Crystal, Symmetry, Functional, Result
SrZnC2O6, "R-3, rhombohedral", MACE-MPA-0 (machine-learned potential), elastic constant C44 26.14 GPa; Poisson's ratio (Hill average) 0.345; longitudinal speed of sound in a polycrystal 5.681 km/s; transverse speed of sound in a polycrystal 2.761 km/s; elastic Debye temperature 402.3 K
BaSrZnGa, "R3m, rhombohedral", PET-OMat-S (machine-learned potential), elastic constant C44 1.43 GPa; Poisson's ratio (Hill average) 0.401
PdInSn, "F-43m, cubic", HSE03, elastic constant C44 30.15 GPa; Poisson's ratio (Hill average) 0.344; longitudinal speed of sound in a polycrystal 3.771 km/s; transverse speed of sound in a polycrystal 1.839 km/s; elastic Debye temperature 218.8 K
LaTiBiO6, P312, SevenNet-l3i5 (machine-learned potential), elastic constant C44 46.37 GPa; Poisson's ratio (Hill average) 0.338; longitudinal speed of sound in a polycrystal 5.316 km/s; transverse speed of sound in a polycrystal 2.631 km/s; elastic Debye temperature 358.5 K